First-principles data

When the surface reaction CH$_{2}$(ads) → CH(ads) + H(ads) on Al/Ir-terminated IrAl(110) initially covered with Al(CH$_{3}$) at 5.9 per nm² (cell cross-section 1.02 nm^2) is calculated with RPBE//rev-vdW-DF2 (remark: the layer rearranges into a higher form than its reference, and a lower one may exist), the forward activation barrier from the adsorbed reactant is 0.92 eV and the transition-state energy relative to that on the clean surface, both referenced to the gas phase is 1.21 eV.

When Ru–ring bond cleavage in Ru(cyclo[CH$_{2}$CHCHCHCHCH])(CO)$_{3}$* yielding Ru(CO)$_{3}$* and cyclo[CH$_{2}$CHCHCHCHCH]* on an Al/Ru-terminated RuAl(110) slab is calculated with optB88-vdW//rev-vdW-DF2 (remark: the same calculation in rev-vdW-DF2 missed its lab check; a ligand is bound by another atom than usual; an earlier saddle may be higher), the forward activation barrier from the adsorbed reactant is 0.13 eV.

We ran optB88-vdW//rev-vdW-DF2 on the decomposition of AlH(CH$_{3}$)$_{2}$* to AlH(CH$_{3}$)* + CH$_{3}$* on CH$_{3}$-covered Al/Ni-terminated NiAl(110) at 7.5 CH$_{3}$/nm² (cell cross-section 0.94 nm^2) (remark: the same calculation in rev-vdW-DF2 missed its lab check on clean surfaces' barriers; the layer rearranges into a lower form than its reference; an adsorbed state may be short-lived; the barrier may be far too high, as the path may not begin at the reactant's lowest pose; counts from the reactant's rearranged layer; the top may be too high, as its layer is in a higher form than the reactant's) and found that its forward activation barrier from the adsorbed reactant is 0.69 eV.

We ran optB88-vdW//rev-vdW-DF2 on the ligand-dissociation step Ir(cyclo[CH$_{2}$CH$_{2}$CHCHCH$_{2}$CHCHCH])* ⟶ Ir* + cyclo[CH$_{2}$CH$_{2}$CHCHCH$_{2}$CHCHCH]* at the Ir(100) surface (remark: the same calculation in rev-vdW-DF2 missed its lab check; DFT didn't follow the whole path) and found that its forward activation barrier from the adsorbed reactant is 1.04 eV.

We ran RPBE//rev-vdW-DF2 on the reaction Hf(CpH)(NH2)Cl2* → Hf(CpH)Cl2* + NH2* on Hf/N-terminated HfN(100) and found that its forward activation barrier from the adsorbed reactant is 0.79 eV.

When the reaction Cu(CH$_{3}$NC(CH$_{2}$)NCH$_{3}$)* → Cu* + CH$_{3}$NC(CH$_{2}$)NCH$_{3}$* on Al/Cu-terminated θ-CuAl$_{2}$(101) is calculated with r2SCAN+rVV10//rev-vdW-DF2 (remark: the same calculation in rev-vdW-DF2 missed its lab check; the saddle has no imaginary mode on a rigid slab), the forward activation barrier from the adsorbed reactant is 0.42 eV.

We ran r2SCAN+rVV10//rev-vdW-DF2 on Ru(cymene)(chd)* ⟶ Ru(cyclo[C(CH(CH$_{2}$)(CH$_{3}$))CHCHC(CH$_{3}$)CHCH])(chd)* + H* over ruthenium(10-15) with a preadsorbed NH density of 5.9 nm⁻² (1.69 nm² cell, chd: 1,3-cyclohexadiene, cymene: p-cymene) (remark: the same calculation in rev-vdW-DF2 missed its lab check on clean surfaces' barriers; the layer rearranges into a higher form than its reference, and a lower one may exist; an adsorbate's ring lies on the surface, and has nearly left its metal; an adsorbed state may be short-lived; the search may have missed a lower arrangement of the layer; a lower path, on which other bonds change too, may exist) and found that its forward activation barrier from the adsorbed reactant is 0.96 eV.

We ran RPBE//rev-vdW-DF2 on the reaction CoO(Cp)* → Co(Cp)* + O* on Co(0001) and found that its forward activation barrier from the adsorbed reactant is 0.46 eV.

We ran rev-vdW-DF2 on the elementary step MoO$_{2}$I$_{2}$* → MoO$_{2}$I* + I* on NH-covered Mo(321) with 12.6 preadsorbed NH per nm² (cell cross-section 1.11 nm^2) (remark: this method missed its lab check on clean surfaces' barriers; it may split as it lands) and found that its forward activation barrier from the adsorbed reactant is 0.44 eV.

We ran r2SCAN+rVV10//rev-vdW-DF2 on the dissociation of Co(CH$_{3}$NC(CH$_{3}$)NCH$_{2}$)(Me-amd)* into Co(Me-amd)* and CH$_{3}$NC(CH$_{3}$)NCH$_{2}$* on Co/Si-terminated CoSi$_{2}$(110) (Me-amd: N,N'-dimethylacetamidinate) (remark: the same calculation in rev-vdW-DF2 missed its lab check) and found that its forward activation barrier from the adsorbed reactant is 0.43 eV.

When the SiH$_{2}$I$_{2}$* → SiHI$_{2}$* + H* reaction on Ni-precovered (22.9 Ni/nm²), Ni-terminated δ-Ni$_{2}$Si(100) with axes b < a < c (cell cross-section 1.05 nm^2) is calculated with r2SCAN+rVV10//rev-vdW-DF2 (remark: the same calculation in rev-vdW-DF2 missed its lab check on clean surfaces' barriers; may include the slab's own magnetism; it may split as it lands; the saddle is mainly another motion than the bond's breaking; further bonds break past the saddle), the forward activation barrier from the adsorbed reactant is 0.13 eV.

We ran RPBE//rev-vdW-DF2 on the Ni(PF$_{3}$)$_{3}$* → Ni(PF$_{3}$)$_{2}$* + PF$_{3}$* step on the Ni/Si-terminated NiSi(010) slab (bulk axes ordered b < a < c) (remark: the surface itself rearranges; may include a sideways shift of the top layer, which this method favours) and found that its forward activation barrier from the adsorbed reactant is 0.68 eV.